r²SCAN on HSE06 geometries predicts that the Y_Zr–Ti_Zr center in monoclinic ZrO2 (charge 0, spin 1/2, about C1 symmetry, nucleus: Zr with 7 O at 2.01 to 2.35 Å, 2.19 Å from the atom with the most spin) (remark: a lower, rearranged state exists; the isotropic part is numerically unsure by about 3 MHz; the isotropic part lacks core polarization; in a test radical the isotropic part was over 25% off the all-electron value) has a ⁹¹Zr isotropic hyperfine coupling constant of 9.67 MHz.